With ωB97M-V/SMD//B3LYP-D4, we obtain for the aqueous cleavage of the Si-O bond of Si(C(CH3)3)(OH)2-OSiH3 (a cluster model of a low-k film or a silane's monolayer) by acid hydrolysis with H3O⁺ (3 added explicit waters, c(etchant) = 1 mol/L, along the associative path) (remark: this method missed its lab check; probably too high, as the hydronium must stay beside the bond) a Gibbs energy of activation at 25 °C taken as the largest increase from the reactants or any preceding minimum of 102.9 kJ mol⁻¹, a log10 of the per-bond transition state theory rate in s⁻¹ at 25 °C in 1 M etchant of -5.2 and a log10 of the bimolecular Eyring rate constant per bond (L mol⁻¹ s⁻¹, 25 °C, dilute limit) of -5.2.

With r2SCAN on PBEsol geometries, we obtain for random substitution of cobalt by palladium in CoSi$_2$ in Fm$\bar{3}$m (defect-to-lattice-site ratio 12.1:100, corresponding to 36% of the cobalt positions) a Fermi-level DOS per atom of 0.25 states/(eV atom).

With r2SCAN with half a core hole, we obtain for an O atom (neighbours In at 2.09 Å (which has 6 O), In at 2.10 Å (5 O), In at 2.11 Å (6 O)) in InGaZnO$_4$ quenched into the amorphous state at 3 K ps⁻¹ (no defects, quench #8, broadening = 1 eV, energy calibrated to expt. ZnO peak) (remark: not checked against measurements; a learned potential made the glass) a maximum cross-section σ$_{max}$ of the 1st of 3 O K-edge absorption peaks of 1.30 Mb, an O K-edge XANES peak height (absolute cross section, 2nd of 3 peaks) of 1.08 Mb and an O K-edge absorption cross section at the 3rd of 3 peaks of 0.42 Mb.

With r2SCAN+rVV10, we obtain for F-exchanged Ge(111):H (one H per top Ge atom) with 0.8 H per nm² converted to F (periodic surface cell, 1.25 nm² in area) (remark: from a provisional projection) an average F–Ge ICOHP of added F bonded to 1 Ge of -6.56 eV and a mean F-Ge bond order (ICOBI) for added F bonded to 1 Ge of 0.64.

With r2SCAN meta-GGA, we obtain for $\mathrm{P_{O}}$ in β-Ga$_2$O$_3$ (on O bonded to 3 Ga at 1.91 Å on average, magnetization 0 μB per cell at charge +3 and 1 μB per cell at charge +2, not the lowest-energy form at charge +3) (remark: it has rearranged away from the named sites; one charge is never the lowest (negative U); the host also self-traps holes; such barriers missed their lab check, and real ones can be far lower) a ΔE$_b$ for hole capture, q = +2 (classical, from potential energy curves along the configuration coordinate) of 0.05 eV.

Calculations on an ordered monolayer of the carboxylic acid C7H6O2 (R-COOH → RCOO* + ½ H2, R = phenyl) on pristine (111) facet of Al (packing density 3.63 molecules/nm², 1 per supercell) with optB88-vdW on rev-vdW-DF2 geometries (remark: not checked against measurements; noisy by about 0.05 eV) yield a substrate workfunction (WF) before SAM deposition of 4.23 eV.

With PBEsol + defect scattering theory, we obtain for the rearranged defect that began as C on Al's site in Nb3Al in Pm-3n (remark: not checked against measurements; the lattice has imaginary phonons in one or more functionals; may not be converged with the cell's size; a host atom left its site as it relaxed; probably only metastable against splitting into two defects) a residual resistivity per atomic percent in the dilute limit of 54.3 μΩ cm per at.%.

With r2SCAN+rVV10, we obtain for a single Pt adatom on monolayer WSe2 under 3% of biaxial tension a shortest interatomic distance to Se at the top of the lowest hopping barrier of 2.40 Å, a h$_{TS}$ of the easiest hop (zero at the clean surface's outermost atom) of 1.57 Å, an atoms-in-molecules (AIM) charge at the saddle point of the minimum-barrier hop of -0.09 e and an abs(m$_s$) of the adatom from Hirshfeld partitioning, saddle point of the lowest-barrier hop of 0.00 Bohr magnetons.